{"formula": "hydroxylated HfO2(-111) of the monoclinic phase, with 2.3 terminal and 2.3 bridging OH groups per nm²", "case": "reaction O-H* + SnBr4 → O-SnBr3* + HBr (first ligand exchange), computational cell spanning 1.31 nm^2", "xc": "r2SCAN+rVV10", "remark": "not checked against measurements", "reactant adsorption energy (negative if bound) [eV]": -1.73, "reaction energy from separated reactants to separated products [eV]": -0.51, "reaction energy at the best site found, after byproduct desorption and relative to the separated reactants [eV]": -0.61, "relative energy of the adsorbed product state before desorption (separated reactants = 0) [eV]": -1.14, "energy required to desorb the gaseous product [eV]": 0.63}
{"formula": "bixbyite In2O3", "sg": "Ia-3", "case": "Ca on In's site, C2-symmetric In site, charge +1, no free-carrier scattering, 1e20 defects/cm³", "xc": "HSE06 (partly with r2SCAN force constants) + T-matrix and Boltzmann transport", "remark": "the same calculation in r2SCAN missed its lab check on dopants that give free carriers; the defect's scattering is probably a little low", "k_L (T = 200 K) [W/(m·K)]": 17.4, "k_L (T = 400 K) [W/(m·K)]": 8.34, "k_L (T = 600 K) [W/(m·K)]": 5.79}
{"formula": "one Ar atom on free-standing graphene with a divacancy whose 4 rim atoms each carry one H", "xc": "RPBE-D3(0) on r2SCAN+rVV10 geometries", "remark": "r2SCAN+rVV10 missed its lab check on the few such cases measured", "physisorption energy E_phys (negative if exothermic) [eV]": -0.111}
{"formula": "decomposition of surface-bound CF2C(O)CC(CF3)O to surface-bound CF3C(O)CC(CF)O and fluorine adatom on Rh(100)", "xc": "harmonic transition-state theory on r2SCAN+rVV10//rev-vdW-DF2", "remark": "the same calculation in rev-vdW-DF2 missed its lab check on barriers", "log10 of the forward rate constant in s⁻¹ at 200 °C": 7.2, "log10 of the forward rate constant in s⁻¹ at 300 °C": 8.3, "log10 of the forward rate constant in s⁻¹ at 400 °C": 9.0, "log10 of the reverse reaction rate per site in s⁻¹ at unit coverages and 300 °C": 0.6}
{"formula": "4H-SiC", "sg": "P63mc", "case": "B on Si's site next to interstitial C, in its lowest form at each charge", "xc": "HSE", "remark": "its two charges lie on unlike sites or axes; not checked against measurements", "thermodynamic transition level ε(+1/0) relative to the valence band maximum at a hydrostatic volumetric strain of -1.5% [eV]": 1.758, "thermodynamic transition level ε(+1/0) relative to the valence band maximum at a hydrostatic volumetric strain of +1.5% [eV]": 1.727, "ε(+1/0) − E_VBM at -2% biaxial (001) strain [eV]": 1.635, "ε(+1/0) − E_VBM at +2% biaxial (001) strain [eV]": 1.649, "ε(+1/0) − E_VBM for the lowest-energy orientation under [100] uniaxial stress at -1% strain [eV]": 1.669, "ε(+1/0) − E_VBM for the lowest-energy orientation under [100] uniaxial stress at +1% strain [eV]": 1.707}
{"formula": "Ni2Al3", "sg": "P-3m1", "case": "dissolved Nb, rich limits set by the pure elements or spontaneous vacancies, ignoring other compounds", "xc": "r²SCAN", "remark": "this method missed its lab check; this route is in doubt", "activation energy for Al-vacancy-mediated diffusion at equilibrium under Ni-rich conditions, referenced to the most stable site [eV]": 2.74, "activation energy for Al-vacancy-mediated diffusion at equilibrium under Al-rich conditions, referenced to the most stable site [eV]": 3.80}
{"formula": "beta-gallium sesquioxide", "case": "Zn incorporated on the Ga sublattice neighboring N incorporated on the O sublattice, charge +3, spin 1/2, on the Ga site with 4 O at a mean 1.84 Å and the O site with 3 Ga at a mean 1.91 Å, about Cs symmetry, nucleus: O with 3 Ga at 1.81 to 1.95 Å, 3.04 Å from the atom with the most spin", "xc": "DD-PBE0 on HSE06 geometries", "Fermi contact hyperfine coupling a_iso of ¹⁷O [MHz]": -3.67, "¹⁷O anisotropic hfi parameter (A∥ − a)/2 [MHz]": -1.56, "eQV_zz/h at the ¹⁷O nucleus [MHz]": 6.67, "Voronoi spin population of the atom [electrons]": 0.005}
{"formula": "SiH2I2* scission to SiH2I* + I* over Ni-terminated δ-phase Ni2Si (100) (lattice axes b < a < c) carrying 2.9 preadsorbed CH2CHCH2 per nm²", "case": "periodic surface cell of 1.05 square nanometres", "xc": "harmonic transition-state theory on optB88-vdW//rev-vdW-DF2", "remark": "the same calculation in rev-vdW-DF2 missed its lab check on clean surfaces' barriers; the barrier may be too high, as the path starts above the reactants' lowest state; the saddle has no imaginary mode on a rigid slab; the layer rearranges into a higher form than its reference, and a lower one may exist; the barrier may be too low, as DFT didn't follow the whole path", "log10 of the reactive sticking probability at 300 °C, assuming no blocking by the layer": -1.9}
{"formula": "OsAl", "sg": "Pm-3m", "case": "Br interstitial, HBr and H2 partial pressures of 1 bar each, compound formation neglected", "xc": "r²SCAN", "remark": "not checked against measurements; the small cell strains the interstitial, raising its energy", "log10 of the bromine solubility (atoms per host atom) at 100 °C": -125.5, "log10 of the bromine solubility (atoms per host atom) at 400 °C": -72.0, "log10 of the bromine solubility (atoms per host atom) at 800 °C": -47.1}
{"formula": "amorphous In-Zn-O with In:Zn = 1:5", "case": "Zn atom (bonded to 2 O and 1 H; to 4 O without the defect; 1.73 Å from the defect) at interstitial H (charge -1; as H on metal; nearest metals Zn at 1.7 Å, Zn at 1.7 Å, Zn at 1.9 Å, Zn at 3.1 Å and Zn at 3.2 Å)", "xc": "LAK on r2SCAN geometries", "remark": "such values missed their lab check; a learned potential made the glass; usually not the lowest form at this charge", "zinc-67 quadrupolar coupling C_Q [MHz]": 47.8}
{"formula": "amorphous In-Ga-O with In:Ga = 3:1", "case": "O atom (bonded to 1 In and 2 Ga; 3.72 Å from the defect) at an O vacancy holding one H (charge +1; as H on metal; the missing O was bonded to 4 In; nearest metals In at 2.0 Å, In at 2.2 Å, In at 2.4 Å, In at 2.6 Å and In at 3.3 Å)", "xc": "HSE06 on r2SCAN geometries", "remark": "such values missed their lab check; a learned potential made the glass", "¹⁷O quadrupolar coupling constant C_Q [MHz]": 2.77}
{"formula": "amorphous SiO2 with a surface OH density of 4.1 nm⁻²", "case": "etch step (*O)Si(OH)3 + H2O(g) + NH3(g) → *OH + NH3(g) + Si(OH)4(g) (H2O breaking the last Si-O back bond, with NH3 as the proton's relay; once the site has reacted with 2 H2O), Si center with Si-O distances of 1.60, 1.61, 1.63 and 1.64 Å before reaction, 1.63 Å bond cleaved, 1.45 nm² simulation cell", "xc": "HSE06-D3(BJ)//r2SCAN+rVV10 with a ωB97M-V cluster correction", "remark": "r2SCAN+rVV10 missed its lab check on barriers; a higher saddle may lie on the way; one patch of a glass that a learned potential made; one site of one small amorphous model; the reference surface relaxed to a lower form; the surface is metastable, as it has a lower form", "activation barrier relative to the adsorbed reactants [eV]": 1.24, "energy of the transition state with respect to the infinitely separated reactants [eV]": -0.12, "reverse activation energy from an intermediate [eV]": 0.98, "overall reaction barrier, taken as the greatest climb from any state to a later one on the energy profile including desorption [eV]": 2.29}
{"formula": "rock-salt lead monoselenide", "sg": "Fm-3m", "case": "Be incorporated on the Pb sublattice, chemical potentials referenced to the elemental phases", "xc": "r2SCAN+rVV10 with HSE06 band edges", "remark": "not checked against measurements", "E_form (E_F at midgap) [eV]": 0.67, "defect charge state q (E_F at midgap) [e]": 0.00}
{"formula": "glassy Na2Si2O5", "case": "one H2O molecule", "xc": "r2SCAN+rVV10", "remark": "not checked against measurements; a learned potential made the glass; for the intact gas, which may also react with the glass", "ΔE_sol (free gas → lowest-energy site, negative if exothermic, median over 5 cells) [eV]": -1.32, "ZPE-corrected solution energy at the most stable site (relative to the free gas, negative if bound, median of 5 cells) [eV]": -1.20}
{"formula": "β-Si3N4(10-10) with surface densities of 4.5 nm⁻² for NH2 and 4.5 nm⁻² for NH", "case": "band of the antisymmetric N-H stretch of weakly hydrogen-bonded NH2 bonded to Si (one mode per cell) at the reacting site after the step N-H* + Hf(NMe2)4 → N-Hf(NMe2)3* + HNMe2, slab model with a cell area of 1.3 nm²", "xc": "r2SCAN+rVV10", "remark": "not checked against measurements; the product may have lower forms", "integrated IR absorption intensity per cell, polarised along the surface normal [km/mol]": 0.5}
{"formula": "amorphous mixed oxide of indium, gallium and zinc in the atomic proportions 1:3:6", "case": "In atom (bonded to 5 O; 3.44 Å from the defect) at an O vacancy holding two H (charge +2; as one H on metal and a hydroxyl; the missing O was bonded to 1 Ga and 3 Zn; nearest metals Ga at 1.6 Å, Zn at 2.1 Å, Zn at 2.1 Å, Zn at 2.6 Å and In at 3.4 Å)", "xc": "LAK on r2SCAN geometries", "remark": "such values missed their lab check, which had only other elements; a learned potential made the glass", "quadrupole coupling constant C_Q of ¹¹⁵In [MHz]": 146}
{"formula": "In2O3 (Ia-3) with Ge on 1.56% of the In sites (4.8×10²⁰ cm⁻³)", "case": "periodic array of neutral dopants, site beside 6 O, at the undoped r2SCAN lattice, site symmetry -3", "xc": "r²SCAN", "remark": "not checked against measurements; another form is close in energy, and other methods may prefer it", "avg. NN bond length at the Ge atom [angstrom]": 1.958, "Ge off-centering distance [angstrom]": 0.00, "avg. NN bond length of the replaced host atom (undoped) [angstrom]": 2.183, "average relative change in lattice parameter for an unconstrained cell [%]": -0.085, "dopant-induced linear strain normalized to dopant density [Å3]": -1.79, "computed lattice-strain component of ΔE_g upon doping [eV]": 0.015}
{"formula": "the reaction Co(Me-amd)2(g) + 2 SiH4(g) → CoSi2(s) + 2 CH3CHNCH3(g) + 2 HCN(g) + 5 H2(g)", "case": "Me-amd: N,N'-dimethylacetamidinate", "xc": "ωB97M(2) with measured sublimation enthalpies and rev-vdW-DF2's formation energy of the solid", "remark": "the same calculation in ωB97M-V missed its lab check", "298 K reaction enthalpy [eV]": 0.31}
{"formula": "the aqueous cleavage of the Zr-N bond of ZrF3-NH2 (a cluster model of the oxidised surface of a nitride of Zr) by HF2⁻", "case": "3 further explicit waters, etchant at 1 mol/L, a path on which the metal first binds the new group", "xc": "DLPNO-CCSD(T)/CBS//B3LYP-D4 plus ωB97M-V/SMD solvation", "remark": "this method missed its lab check; the change with temperature is unreliable; the metal has fewer neighbors than in many solids, so may react far more easily than its film; the metal may hold too few waters; ωB97M-V's barriers on metals are below measured ones", "lg(k/s⁻¹) per bond from Eyring theory at 80 °C and c(etchant) = 1 mol/L": 5.5}
{"formula": "pristine (-111) facet of m-ZrO2", "case": "F atom (bonded to C, and to Zr of the surface; one of 2 alike) of intact adsorbed octafluorocyclobutane, surface coverage 0.75 nm⁻²", "xc": "r2SCAN ΔSCF on r2SCAN+rVV10 geometries", "remark": "not checked against measurements", "ΔBE(F 1s) vs. F bonded to C in C4F8(g) [eV]": -0.59, "initial-state contribution to the F 1s core-level shift relative to F bonded to C in gas-phase C4F8 [eV]": 0.86, "core-hole screening part of the F 1s CLS relative to F bonded to C in an isolated C4F8 molecule [eV]": -1.45}
{"formula": "zinc-blende SiGe", "case": "H interstitial neighboring Sn incorporated on the Ge sublattice, an ordered alloy, charge 0, spin 1/2, about C3v symmetry, nucleus: Si with 4 Ge at 2.40 Å, 6.14 Å from the atom with the most spin, mean of 3 alike", "xc": "HSE", "remark": "this charge is never the stable one; sensitive to the k-mesh; rough, as it's sensitive to the k-mesh; the isotropic part lacks core polarization", "²⁹Si isotropic hf coupling (A_xx + A_yy + A_zz)/3 [MHz]": -5.92, "²⁹Si anisotropic HFCC A_aniso (A∥ = A_iso + 2A_aniso) [MHz]": -1.69}
{"formula": "H-covered Au(100) at a coverage of 17.8 H atoms/nm², starting from the clean surface", "case": "in-plane supercell area: 1.34 nm2", "xc": "r2SCAN+rVV10", "remark": "a rebuilt layer, which a real surface needn't reach; this method missed its lab check on level shifts", "work function [eV]": 4.93, "Δφ vs. the unmodified surface [eV]": -0.19}
{"formula": "interfacial Co in the Ir(111)/Si3N4(0001) coincidence interface (beta polymorph of Si3N4)", "case": "1.60 nm² of interface per solute atom, surface cell ratio 25:3, relative rotation 30°, residual Si3N4 strain 3.2% / 3.2%", "xc": "GGA-PBEsol", "remark": "the same calculation in r2SCAN missed its lab check; an idealized interface, with no sites tried inside the Si3N4; the fracture surfaces are metastable; includes a transfer of charge that parted faces wouldn't have", "free-surface minus interface segregation energy per solute atom (Rice-Wang, negative = embrittling), with the solute on the Si3N4 fracture surface [eV]": 1.32}
{"formula": "shorted parallel-plate capacitor made of (0001)-oriented WZ ZnO and (111)-oriented, titanium-terminated TiC electrodes", "case": "monodomain film 8 cation layers thick, rock-salt-type TiC strained into registry with it", "xc": "PBEsol with a finer k-mesh on r2SCAN+rVV10 geometries", "remark": "the same calculation in r2SCAN+rVV10 missed its lab check; the electrode is strained by up to 5.7%; an interface reacted; sensitive to the k-mesh; a band edge is near the Fermi level in r2SCAN+rVV10, so carriers may spill into the film; includes any change in the interface's bonding", "n-type SBH difference between polarization states (away from minus toward the electrode) [eV]": -1.42}